Calculated properties

ωB97M-V//ωB97X-D3(BJ) gives gaseous CoCl2 (name: cobalt dichloride) a cobalt 3d content of the orbital vacated by vertical electron removal of 71 %, a cobalt 4s content of the orbital vacated by vertical electron removal of 20 %, a chlorine 3p content of the orbital vacated by vertical electron removal of 9 % and a root-mean-square (RMS) radius of the orbital from which the electron is removed in vertical ionization of 1.1 Å.
ωB97M-V//ωB97X-D3(BJ) gives gaseous CoH(CO) (name: carbonylhydridocobalt) a cobalt 3d content of the orbital vacated by vertical electron removal of 95 % and a root-mean-square (RMS) radius of the orbital from which the electron is removed in vertical ionization of 0.9 Å.
ωB97M-V//ωB97X-D3(BJ) gives gaseous CoF(NH2) (name: amidofluorocobalt) a cobalt 3d content of the orbital vacated by vertical electron removal of 90 %, a fluorine 2p content of the orbital vacated by vertical electron removal of 9 % and a root-mean-square (RMS) radius of the orbital from which the electron is removed in vertical ionization of 0.9 Å.
ωB97M-V//ωB97X-D3(BJ) gives gaseous Co(CO)(NO)(N2) (name: carbonyl(dinitrogen)(nitrosyl)cobalt) (remark: spin-contaminated; not a one-electron transition, so may not be a spectrum's first strong band) a cobalt 3d content of the orbital vacated by vertical electron removal of 93 %, a cobalt 4s content of the orbital vacated by vertical electron removal of 5 % and a root-mean-square (RMS) radius of the orbital from which the electron is removed in vertical ionization of 0.8 Å.
ωB97M-V//ωB97X-D3(BJ) gives gaseous CoClBr (name: bromochlorocobalt) a cobalt 3d content of the orbital vacated by vertical electron removal of 76 %, a cobalt 4s content of the orbital vacated by vertical electron removal of 17 %, a chlorine 3p content of the orbital vacated by vertical electron removal of 4 % and a root-mean-square (RMS) radius of the orbital from which the electron is removed in vertical ionization of 1.0 Å.
ωB97M-V//ωB97X-D3(BJ) predicts that gaseous Co(CO)3 (name: tricarbonylcobalt) has a cobalt 3d content of the orbital vacated by vertical electron removal of 60 %, a carbon 2p content of the orbital vacated by vertical electron removal of 20 %, an oxygen 2p content of the orbital vacated by vertical electron removal of 13 % and a root-mean-square (RMS) radius of the orbital from which the electron is removed in vertical ionization of 1.5 Å.
ωB97M-V//ωB97X-D3(BJ) gives gaseous CoMe(CO)3 (name: tricarbonyl(methyl)cobalt) (remark: a ground state's spin is unsure) a cobalt 3d content of the orbital vacated by vertical electron removal of 88 %, a cobalt 4s content of the orbital vacated by vertical electron removal of 8 % and a root-mean-square (RMS) radius of the orbital from which the electron is removed in vertical ionization of 0.9 Å.
ωB97M-V//ωB97X-D3(BJ) gives gaseous CoCl2(OH) (name: dichloro(hydroxo)cobalt) a cobalt 3d content of the orbital vacated by vertical electron removal of 91 %, a cobalt 4s content of the orbital vacated by vertical electron removal of 6 % and a root-mean-square (RMS) radius of the orbital from which the electron is removed in vertical ionization of 0.8 Å.